[MACE-MPA-0 (machine-learned potential)] tetragonal Nb7Pt intermetallic (P4/mmm): ΔEf = -0.19 eV/atom
[DFT-PBEsol] trigonal SrMgNI (P-3m1): ΔEf = -0.96 eV/atom
[r2SCAN-L] tetragonal NbPd4 intermetallic (I4/m): ΔEf = -0.33 eV/atom
[hybrid DFT (HSE06)] hexagonal ScCuGe (scandium copper germanide) (P-62m) (remark: doubtful: it includes the strain energy of another functional's geometry): ΔEf = -0.74 eV/atom